PtSeTe in C2/m, neutral Se vacancy (site 1 of 2), 36-atom cell, from the pure elements by MACE-MPA-0 (machine-learned potential) (remark: doubtful: it includes the strain energy of another functional's geometry) => energy of formation 1.63 eV
(1 0 0)-oriented Sr₂Sc₂Bi₂S surface in I4/mmm, 9.7 Å slab by DFT-LDA => density of states within about 0.2 eV of the Fermi energy 1.017 states/eV per atom
Cr₂GaSe₄ in Fd3̄m, neutral selenium self-interstitial, 28 atoms per supercell, pure elements as reference by HSE (remark: doubtful: it includes the strain energy of another functional's geometry) => energy of formation 2.80 eV
Rb₂OsF₆ in Fm3̄m by HSE12 => total magnetic moment per atom 0.22 μB/atom
(112̄0)-oriented IrRhNi₂Al₄ surface in R3̄m, 10.4 Å slab by r²SCAN => work function φ 4.94 eV
MnFeAl in I4mm by GGA-PBEsol => total magnetic moment per atom 0.06 μB/atom
Ta2Ni3Zn in P63/mmc, (10-10) surface, 8.4 Å film by r²SCAN => work function φ 4.39 eV
InNiGe in F4̄3m by PET-OMat-S (machine-learned potential) => volume 17.9 A^3/atom